Simulation summary

HSE06-D3(BJ)//r2SCAN+rVV10 run on α-cristobalite SiO2(101) at a hydroxyl coverage of 4.9 nm⁻² (one OH per silanol Si), reaction O-H* + Ti(OMe)4 → O-Ti(OMe)3* + MeOH (first ligand exchange), 1.63 nm² cell (remark: not checked against measurements) finished: adsorption energy E_ads of the reactant (negative = exothermic) = -0.99 eV, E(separated products) − E(separated reactants) = -0.81 eV, E_rxn at the preferred site among those considered (non-interacting reactants to non-interacting products) = -0.95 eV, net energy change for adsorption plus surface reaction, starting from separated reactants and excluding product desorption = -1.51 eV, desorption energy of the gas-phase product = 0.70 eV